Simulation summary

[r2SCAN + T-matrix and Boltzmann transport] corundum-type gallia, carbon at the gallium position (C_Ga), q = +1, C relaxed off-site, no electron–phonon scattering, defect density 1e20 cm⁻³ (remark: this method missed its lab check on dopants that give free carriers): average mass-only phonon-defect scattering rate at 1.5 THz = 0.15 ns⁻¹, average mass-only phonon-defect scattering rate at 2 THz = 0.47 ns⁻¹, average mass-only phonon-defect scattering rate at 3 THz = 2.4 ns⁻¹, average mass-only phonon-defect scattering rate at 4 THz = 11 ns⁻¹, average mass-only phonon-defect scattering rate at 6 THz = 49 ns⁻¹, average mass-only phonon-defect scattering rate at 8 THz = 60 ns⁻¹
[r2SCAN + T-matrix and Boltzmann transport] cubic aluminium arsenide, indium at the aluminum position (In_Al), charge q = 0, n_def = 1×10²⁰ cm⁻³ (remark: this method missed its lab check): average mass-only phonon-defect scattering rate at 0.5 THz = 0.023 ns⁻¹, average mass-only phonon-defect scattering rate at 1 THz = 0.48 ns⁻¹, average mass-only phonon-defect scattering rate at 1.5 THz = 4.5 ns⁻¹, average mass-only phonon-defect scattering rate at 2 THz = 43 ns⁻¹, average mass-only phonon-defect scattering rate at 3 THz = 44 ns⁻¹, average mass-only phonon-defect scattering rate at 4 THz = 29 ns⁻¹
[PBEsol (partly with r2SCAN force constants) + T-matrix and Boltzmann transport] zinc-blende aluminium phosphide, silicon at the aluminum position (Si_Al), q = +1, defect density 1×10²⁰ cm⁻³, without phonon-carrier scattering (remark: the same calculation in r2SCAN missed its lab check on dopants that give free carriers): average mass-only phonon-defect scattering rate at 1 THz = 7.1e-05 ns⁻¹, average mass-only phonon-defect scattering rate at 1.5 THz = 0.00041 ns⁻¹, average mass-only phonon-defect scattering rate at 2 THz = 0.0016 ns⁻¹, average mass-only phonon-defect scattering rate at 3 THz = 0.020 ns⁻¹, average mass-only phonon-defect scattering rate at 4 THz = 0.095 ns⁻¹, average mass-only phonon-defect scattering rate at 6 THz = 0.10 ns⁻¹
[r2SCAN + T-matrix and Boltzmann transport] IGZO (R3m, #160), chromium at the zinc position (Cr_Zn), ordered model, q = +2, spin moment 2 μ_B, without phonon-carrier scattering, n_def = 1×10²⁰ cm⁻³ (remark: this method missed its lab check on dopants that give free carriers; leaves out scattering by the defect's spin or reorientation; the real, disordered material conducts heat much less well): average mass-only phonon-defect scattering rate at 0.5 THz = 0.00022 ns⁻¹, average mass-only phonon-defect scattering rate at 1 THz = 0.0036 ns⁻¹, average mass-only phonon-defect scattering rate at 1.5 THz = 0.020 ns⁻¹, average mass-only phonon-defect scattering rate at 2 THz = 0.083 ns⁻¹, average mass-only phonon-defect scattering rate at 3 THz = 1.2 ns⁻¹, average mass-only phonon-defect scattering rate at 4 THz = 3.9 ns⁻¹
[PBEsol (partly with r2SCAN force constants) + T-matrix and Boltzmann transport] monoclinic zirconium oxide, carbon at the zirconium position (C_Zr), neutral, off-site C, vacancy–interstitial-like, defect concentration 1×10²⁰ cm⁻³ (remark: the same calculation in r2SCAN missed its lab check; the host's anharmonic force constants fit less well than usual): average mass-only phonon-defect scattering rate at 1.5 THz = 0.35 ns⁻¹, average mass-only phonon-defect scattering rate at 2 THz = 1.0 ns⁻¹, average mass-only phonon-defect scattering rate at 3 THz = 5.6 ns⁻¹, average mass-only phonon-defect scattering rate at 4 THz = 15 ns⁻¹, average mass-only phonon-defect scattering rate at 6 THz = 62 ns⁻¹, average mass-only phonon-defect scattering rate at 8 THz = 61 ns⁻¹
[PBEsol (partly with r2SCAN force constants) + T-matrix and Boltzmann transport] β-trisilicon tetranitride, platinum at the silicon position (Pt_Si), q = -4, Pt relaxed off-site, no electron–phonon scattering, defect density 1e20 cm⁻³ (remark: the same calculation in r2SCAN missed its lab check on dopants that give free carriers; this method makes the pure crystal's conductivity far too high): average mass-only phonon-defect scattering rate at 2 THz = 10 ns⁻¹, average mass-only phonon-defect scattering rate at 3 THz = 130 ns⁻¹, average mass-only phonon-defect scattering rate at 4 THz = 460 ns⁻¹, average mass-only phonon-defect scattering rate at 6 THz = 130 ns⁻¹, average mass-only phonon-defect scattering rate at 8 THz = 79 ns⁻¹, average mass-only phonon-defect scattering rate at 12 THz = 67 ns⁻¹
[r2SCAN + T-matrix and Boltzmann transport] wurtzite zinc(II) oxide (P63mc, #186), lanthanum at the zinc position (La_Zn), q = +1, defect density 1×10²⁰ cm⁻³, without phonon-carrier scattering (remark: this method missed its lab check on dopants that give free carriers; the longest shear waves are probably too slow): average mass-only phonon-defect scattering rate at 0.5 THz = 0.016 ns⁻¹, average mass-only phonon-defect scattering rate at 1 THz = 0.29 ns⁻¹
[HSE06 (partly with r2SCAN force constants) + T-matrix and Boltzmann transport] 4H-carborundum, chlorine at the carbon position (Cl_C), 4H, hexagonal carbon site, +3 charge state, defect density 1e20 cm⁻³, electron-phonon scattering neglected (remark: the same calculation in r2SCAN missed its lab check on dopants that give free carriers; from a small supercell, whose images affect the defect strongly): average mass-only phonon-defect scattering rate at 2 THz = 0.052 ns⁻¹, average mass-only phonon-defect scattering rate at 3 THz = 0.28 ns⁻¹, average mass-only phonon-defect scattering rate at 4 THz = 1.0 ns⁻¹, average mass-only phonon-defect scattering rate at 6 THz = 8.0 ns⁻¹, average mass-only phonon-defect scattering rate at 8 THz = 47 ns⁻¹, average mass-only phonon-defect scattering rate at 12 THz = 22 ns⁻¹
[PBEsol (partly with r2SCAN force constants) + T-matrix and Boltzmann transport] wurtzite gallium(III) nitride, silver at the gallium position (Ag_Ga), q = -2, defect density 1×10²⁰ cm⁻³, without phonon-carrier scattering (remark: the same calculation in r2SCAN missed its lab check on dopants that give free carriers): average mass-only phonon-defect scattering rate at 1 THz = 0.015 ns⁻¹, average mass-only phonon-defect scattering rate at 1.5 THz = 0.086 ns⁻¹, average mass-only phonon-defect scattering rate at 2 THz = 0.32 ns⁻¹, average mass-only phonon-defect scattering rate at 3 THz = 2.9 ns⁻¹, average mass-only phonon-defect scattering rate at 4 THz = 24 ns⁻¹, average mass-only phonon-defect scattering rate at 6 THz = 15 ns⁻¹
[HSE06 (partly with r2SCAN force constants) + T-matrix and Boltzmann transport] cubic indium sesquioxide, carbon at the oxygen position (C_O), 1E20 defects/cm3 of charge +4, C shifted off its lattice site (interstitial-like, adjacent vacancy), phonon scattering by carriers not included (remark: the same calculation in r2SCAN missed its lab check on dopants that give free carriers; the change in the bonds probably reaches beyond the atoms calculated; rough, as an atom is too loosely held to be harmonic): average mass-only phonon-defect scattering rate at 0.5 THz = 1.7e-05 ns⁻¹, average mass-only phonon-defect scattering rate at 1 THz = 0.00026 ns⁻¹, average mass-only phonon-defect scattering rate at 1.5 THz = 0.0013 ns⁻¹, average mass-only phonon-defect scattering rate at 2 THz = 0.0038 ns⁻¹, average mass-only phonon-defect scattering rate at 3 THz = 0.014 ns⁻¹, average mass-only phonon-defect scattering rate at 4 THz = 0.017 ns⁻¹
[r2SCAN + T-matrix and Boltzmann transport] zinc-blende indium(III) phosphide (F-43m, #216), zirconium at the indium position (Zr_In), q = +1, defect density 1×10²⁰ cm⁻³, without phonon-carrier scattering (remark: this method missed its lab check on dopants that give free carriers): average mass-only phonon-defect scattering rate at 0.5 THz = 0.0022 ns⁻¹, average mass-only phonon-defect scattering rate at 1 THz = 0.047 ns⁻¹, average mass-only phonon-defect scattering rate at 1.5 THz = 0.47 ns⁻¹, average mass-only phonon-defect scattering rate at 2 THz = 3.9 ns⁻¹, average mass-only phonon-defect scattering rate at 3 THz = 10 ns⁻¹
[PBEsol (partly with r2SCAN force constants) + T-matrix and Boltzmann transport] cubic diamond (carbon), substitutional selenium atom (Se_C), q = +2, defect density 1×10²⁰ cm⁻³, without phonon-carrier scattering (remark: the same calculation in r2SCAN missed its lab check on dopants that give free carriers; from a small supercell, whose images affect the defect strongly): average mass-only phonon-defect scattering rate at 4 THz = 2.0 ns⁻¹, average mass-only phonon-defect scattering rate at 6 THz = 20 ns⁻¹, average mass-only phonon-defect scattering rate at 8 THz = 240 ns⁻¹, average mass-only phonon-defect scattering rate at 12 THz = 170 ns⁻¹, average mass-only phonon-defect scattering rate at 16 THz = 68 ns⁻¹, average mass-only phonon-defect scattering rate at 24 THz = 79 ns⁻¹
[PBEsol (partly with r2SCAN force constants) + T-matrix and Boltzmann transport] zinc-blende boron monophosphide (F-43m, #216), beryllium at the boron position (Be_B), q = -1, defect density 1×10²⁰ cm⁻³, without phonon-carrier scattering (remark: the same calculation in r2SCAN missed its lab check on dopants that give free carriers): average mass-only phonon-defect scattering rate at 1.5 THz = 0.00013 ns⁻¹, average mass-only phonon-defect scattering rate at 2 THz = 0.00040 ns⁻¹, average mass-only phonon-defect scattering rate at 3 THz = 0.0021 ns⁻¹, average mass-only phonon-defect scattering rate at 4 THz = 0.0074 ns⁻¹, average mass-only phonon-defect scattering rate at 6 THz = 0.057 ns⁻¹, average mass-only phonon-defect scattering rate at 8 THz = 0.21 ns⁻¹
[r2SCAN + T-matrix and Boltzmann transport] zinc-blende Ge0.5Si0.5, magnesium at the silicon position (Mg_Si), ordered approximant, net defect charge -2 e, 1×10²⁶ defects/m³, e-ph scattering omitted (remark: this method missed its lab check on dopants that give free carriers; the change in the bonds probably reaches beyond the atoms calculated; the real, disordered material conducts heat much less well): average mass-only phonon-defect scattering rate at 0.5 THz = 2.6e-05 ns⁻¹, average mass-only phonon-defect scattering rate at 1 THz = 0.00044 ns⁻¹, average mass-only phonon-defect scattering rate at 1.5 THz = 0.0025 ns⁻¹, average mass-only phonon-defect scattering rate at 2 THz = 0.010 ns⁻¹, average mass-only phonon-defect scattering rate at 3 THz = 0.12 ns⁻¹, average mass-only phonon-defect scattering rate at 4 THz = 0.15 ns⁻¹
[r2SCAN + T-matrix and Boltzmann transport] zinc-blende gallium(III) antimonide (F-43m, #216), fluorine at the antimony position (F_Sb), neutral, off-site F, vacancy–interstitial-like, defect concentration 1×10²⁰ cm⁻³ (remark: this method missed its lab check): average mass-only phonon-defect scattering rate at 0.5 THz = 0.038 ns⁻¹, average mass-only phonon-defect scattering rate at 1 THz = 0.66 ns⁻¹, average mass-only phonon-defect scattering rate at 1.5 THz = 6.0 ns⁻¹, average mass-only phonon-defect scattering rate at 2 THz = 28 ns⁻¹, average mass-only phonon-defect scattering rate at 3 THz = 18 ns⁻¹
[PBEsol (partly with r2SCAN force constants) + T-matrix and Boltzmann transport] alpha-aluminium oxide (R-3c, #167), phosphorus at the aluminum position (P_Al), charge q = 0, n_def = 1×10²⁰ cm⁻³ (remark: the same calculation in r2SCAN missed its lab check): average mass-only phonon-defect scattering rate at 2 THz = 0.0018 ns⁻¹, average mass-only phonon-defect scattering rate at 3 THz = 0.010 ns⁻¹, average mass-only phonon-defect scattering rate at 4 THz = 0.037 ns⁻¹, average mass-only phonon-defect scattering rate at 6 THz = 0.35 ns⁻¹, average mass-only phonon-defect scattering rate at 8 THz = 2.0 ns⁻¹, average mass-only phonon-defect scattering rate at 12 THz = 2.6 ns⁻¹
[PBEsol (partly with r2SCAN force constants) + T-matrix and Boltzmann transport] cubic boron monoarsenide (F-43m, #216), phosphorus at the arsenic position (P_As), charge q = 0, n_def = 1×10²⁰ cm⁻³ (remark: the same calculation in r2SCAN missed its lab check): average mass-only phonon-defect scattering rate at 1.5 THz = 0.081 ns⁻¹, average mass-only phonon-defect scattering rate at 2 THz = 0.26 ns⁻¹, average mass-only phonon-defect scattering rate at 3 THz = 1.4 ns⁻¹, average mass-only phonon-defect scattering rate at 4 THz = 5.9 ns⁻¹, average mass-only phonon-defect scattering rate at 6 THz = 40 ns⁻¹, average mass-only phonon-defect scattering rate at 8 THz = 45 ns⁻¹
[HSE06 (partly with r2SCAN force constants) + T-matrix and Boltzmann transport] wurtzite indium(III) nitride, aluminum at the indium position (Al_In), charge q = 0, n_def = 1×10²⁰ cm⁻³ (remark: the same calculation in r2SCAN missed its lab check): average mass-only phonon-defect scattering rate at 0.5 THz = 0.010 ns⁻¹, average mass-only phonon-defect scattering rate at 1 THz = 0.15 ns⁻¹, average mass-only phonon-defect scattering rate at 1.5 THz = 0.72 ns⁻¹, average mass-only phonon-defect scattering rate at 2 THz = 2.1 ns⁻¹, average mass-only phonon-defect scattering rate at 3 THz = 16 ns⁻¹, average mass-only phonon-defect scattering rate at 4 THz = 43 ns⁻¹
[r2SCAN + T-matrix and Boltzmann transport] tetragonal rutile stannic oxide, indium at the tin position (In_Sn), q = -1, defect density 1×10²⁰ cm⁻³, without phonon-carrier scattering (remark: this method missed its lab check on dopants that give free carriers): average mass-only phonon-defect scattering rate at 1.5 THz = 0.00094 ns⁻¹, average mass-only phonon-defect scattering rate at 2 THz = 0.0035 ns⁻¹, average mass-only phonon-defect scattering rate at 3 THz = 0.034 ns⁻¹, average mass-only phonon-defect scattering rate at 4 THz = 0.16 ns⁻¹, average mass-only phonon-defect scattering rate at 6 THz = 0.18 ns⁻¹, average mass-only phonon-defect scattering rate at 8 THz = 0.11 ns⁻¹
[PBEsol (partly with r2SCAN force constants) + T-matrix and Boltzmann transport] cubic gallium(III) arsenide, titanium at the gallium position (Ti_Ga), q = +1, defect density 1×10²⁰ cm⁻³, without phonon-carrier scattering (remark: the same calculation in r2SCAN missed its lab check on dopants that give free carriers; from a small supercell, whose images affect the defect strongly): average mass-only phonon-defect scattering rate at 0.5 THz = 0.0013 ns⁻¹, average mass-only phonon-defect scattering rate at 1 THz = 0.026 ns⁻¹, average mass-only phonon-defect scattering rate at 1.5 THz = 0.23 ns⁻¹, average mass-only phonon-defect scattering rate at 2 THz = 1.7 ns⁻¹, average mass-only phonon-defect scattering rate at 3 THz = 6.5 ns⁻¹, average mass-only phonon-defect scattering rate at 4 THz = 0.92 ns⁻¹
[PBEsol (partly with r2SCAN force constants) + T-matrix and Boltzmann transport] wurtzite AlN (P63mc), Ga on Al's site, neutral, 1e20 defects/cm³ (remark: the same calculation in r2SCAN missed its lab check): average mass-only phonon-defect scattering rate at 2 THz = 0.40 ns⁻¹, average mass-only phonon-defect scattering rate at 3 THz = 2.7 ns⁻¹, average mass-only phonon-defect scattering rate at 4 THz = 14 ns⁻¹, average mass-only phonon-defect scattering rate at 6 THz = 140 ns⁻¹, average mass-only phonon-defect scattering rate at 8 THz = 58 ns⁻¹, average mass-only phonon-defect scattering rate at 12 THz = 48 ns⁻¹
[r2SCAN + T-matrix and Boltzmann transport] elemental silicon-I, substitutional lithium atom (Li_Si), charge state -1, 2 unpaired electrons, free-carrier scattering neglected, defect concentration 1 × 10²⁰ cm⁻³ (remark: this method missed its lab check on dopants that give free carriers; leaves out scattering by the defect's spin or reorientation; rough, as its electronic state depends on the k-points; rough, as an atom is too loosely held to be harmonic): average mass-only phonon-defect scattering rate at 1 THz = 0.014 ns⁻¹, average mass-only phonon-defect scattering rate at 1.5 THz = 0.074 ns⁻¹, average mass-only phonon-defect scattering rate at 2 THz = 0.24 ns⁻¹, average mass-only phonon-defect scattering rate at 3 THz = 1.5 ns⁻¹, average mass-only phonon-defect scattering rate at 4 THz = 8.3 ns⁻¹, average mass-only phonon-defect scattering rate at 6 THz = 37 ns⁻¹
[r2SCAN + T-matrix and Boltzmann transport] cubic boron nitride, iron at the boron position (Fe_B), neutral charge state, spin moment 5 μ_B, defect density 1×10²⁰ cm⁻³ (remark: this method missed its lab check; leaves out scattering by the defect's spin or reorientation): average mass-only phonon-defect scattering rate at 3 THz = 0.34 ns⁻¹, average mass-only phonon-defect scattering rate at 4 THz = 1.3 ns⁻¹, average mass-only phonon-defect scattering rate at 6 THz = 12 ns⁻¹, average mass-only phonon-defect scattering rate at 8 THz = 120 ns⁻¹, average mass-only phonon-defect scattering rate at 12 THz = 160 ns⁻¹, average mass-only phonon-defect scattering rate at 16 THz = 69 ns⁻¹
[r2SCAN + T-matrix and Boltzmann transport] zinc-blende aluminium antimonide, arsenic at the aluminum position (As_Al), charge q = 0, n_def = 1×10²⁰ cm⁻³ (remark: this method missed its lab check): average mass-only phonon-defect scattering rate at 0.5 THz = 0.011 ns⁻¹, average mass-only phonon-defect scattering rate at 1 THz = 0.26 ns⁻¹, average mass-only phonon-defect scattering rate at 1.5 THz = 3.9 ns⁻¹, average mass-only phonon-defect scattering rate at 2 THz = 13 ns⁻¹, average mass-only phonon-defect scattering rate at 3 THz = 7.5 ns⁻¹
[HSE06 (partly with r2SCAN force constants) + T-matrix and Boltzmann transport] 3C-gallium(III) phosphide, hydrogen at the phosphorus position (H_P), neutral, off-site H, vacancy–interstitial-like, defect concentration 1×10²⁰ cm⁻³ (remark: the same calculation in r2SCAN missed its lab check): average mass-only phonon-defect scattering rate at 0.5 THz = 0.0016 ns⁻¹, average mass-only phonon-defect scattering rate at 1 THz = 0.026 ns⁻¹, average mass-only phonon-defect scattering rate at 1.5 THz = 0.14 ns⁻¹, average mass-only phonon-defect scattering rate at 2 THz = 0.51 ns⁻¹, average mass-only phonon-defect scattering rate at 3 THz = 4.5 ns⁻¹